DFT results

Ni2B in No. 140 | SevenNet-0 (machine-learned potential) | ΔH_f -0.31 eV/atom [experimental value: formation enthalpy = -63.8 kJ/mol (tetragonal, 298 K)]
PbSi8C in No. 160 | r2SCAN+SOC | ΔH_f 0.37 eV/atom
LiAgAl2Sn2Se8 in No. 44 | PET-OMAD-S (machine-learned potential) | ΔH_f -0.61 eV/atom
Fe3Rh5 in No. 123 | BEEF-vdW (remark: doubtful: it includes the strain energy of another functional's geometry) | ΔH_f 0.03 eV/atom
Sc4AlSiNO8 in No. 14 | LDA (remark: doubtful: it includes the strain energy of another functional's geometry) | ΔH_f -3.46 eV/atom
Ba2Pt in No. 166 | PBEsol (remark: doubtful) | ΔH_f -0.61 eV/atom
HgIn4Sb4S in R3m | HSE06 (remark: doubtful: it includes the strain energy of another functional's geometry) | ΔH_f -0.23 eV/atom
Cs2NbO3F in No. 107 | PBEsol | ΔH_f -2.61 eV/atom
Ir2PtNi in Cmcm | optB88-vdW (remark: doubtful: it includes the strain energy of another functional's geometry) | ΔH_f 0.10 eV/atom
Nb4TaC5 in No. 87 | PBEsol | ΔH_f -0.64 eV/atom
ZnSn3O4 in No. 107 | SevenNet-0 (machine-learned potential) (remark: doubtful: it includes the strain energy of another functional's geometry) | ΔH_f -1.24 eV/atom
TaNb5C3Se6 in Cm | optB86b-vdW (remark: doubtful: it includes the strain energy of another functional's geometry) | ΔH_f -0.86 eV/atom
SrNi2P2 in No. 139 | RPA@r2SCAN | ΔH_f -0.75 eV/atom
TaP in No. 109 | RPA@r2SCAN | ΔH_f -1.02 eV/atom
ZnAs2 in No. 33 | HSE06 | ΔH_f -0.24 eV/atom [experimental value: ZnAs2 (P21/c): formation enthalpy = -41.8 kJ/mol, or -0.144 eV/atom (single crystal, 298.15 K)]
InAl2As2Sb in No. 8 | PBEsol | ΔH_f -0.26 eV/atom